PBE gives SnSi3Ge4 in Cm a lattice parameter along the a axis of 15.10 Å, a lattice constant b of 4.051 Å and a c of 7.027 Å.
PBEsol predicts that MnZnF2Cl2 in #65 has a lattice parameter along the a axis of 6.786 Å, a lattice constant b of 8.278 Å, a c of 3.392 Å, a mass density of 3.996 g/cm³, a mean nearest-neighbor separation of 2.205 Å and a minimum nearest-neighbour distance of 2.114 Å.